First-principles data

Formula & Case & Theory & Remark & Quadrupole coupling C_Q of ¹⁷O [MHz] & Field-gradient asymmetry η \\
\hline
amorphous InGaZnO4 (cooled at 270 K/ps) & O atom (bonded to 2 In and 1 Ga; 3.98 Å from the defect) at interstitial H (charge -1; as H on metal; nearest metals In at 1.7 Å, Zn at 3.0 Å, Ga at 3.2 Å, Zn at 3.4 Å and Zn at 3.5 Å) & DFT (r2SCAN) & such values missed their lab check; a learned potential made the glass; usually not the lowest form at this charge & 6.00 & 0.31 \\